First-principles data

An Al_Ga center in Ti2Ga (I4/mmm) (substitution level 1/9) was studied in r2SCAN, where its energy of substitution equals 0.29 eV.
Ba substituting for Sr in SrCaZn2Sn2 (P3m1) (1 in 4) was studied in vdW-DF2 (remark: doubtful: it includes the strain energy of another functional's geometry), where its energy of substitution equals -0.02 eV.
A Cl_Se center in BeZnSe2 (P-4m2) (substitution level 1/16) was studied in r2SCAN, where its energy of substitution equals 2.11 eV.
Within HSE06, a Ge_In center in Sc2InSe (R-3m) (substitution level 1/7) is found to have an energy of substitution of -0.61 eV.
Within PBEsol, Nb substituting for La in tetragonal LaVO4 (I41/amd) (1 in 6) is found to have an energy of substitution of 5.65 eV.
Within PBEsol, Ag substituting for Ni in Ni2As (Fm-3m) (1 in 16) is found to have an energy of substitution of 1.40 eV.
Within PET-OMat-S (machine-learned potential), an In_Mn center in MnFe2Al (I4/mmm) (substitution level 1/8) is found to have an energy of substitution of 1.54 eV.
As substituting for P in RbAlPH (P63mc) (1 in 18) was studied in r²SCAN+rVV10, where its energy of substitution equals 0.09 eV.
Within OFR2, a N_O center in Ra2ScPtO6 (Fm-3m) (substitution level 1/24) (remark: doubtful: it includes the strain energy of another functional's geometry) is found to have an energy of substitution of 3.82 eV.
Within PBEsol, an Au_Ir center (site 1 of 4) in Ti2Ir9Co (P4/mmm) (substitution level 1/36) (remark: not the ground state) is found to have an energy of substitution of 0.85 eV.
A Be_Al center (site 1 of 3) in GaAl5As4Sb2 (P2) (substitution level 1/10) was studied in r²SCAN+SOC (remark: doubtful: it includes the strain energy of another functional's geometry), where its energy of substitution equals 1.26 eV.
Within SevenNet-0 (machine-learned potential), a Co_Cu center in LaScCu4 (Cmmm) (substitution level 1/16) is found to have an energy of substitution of 0.11 eV.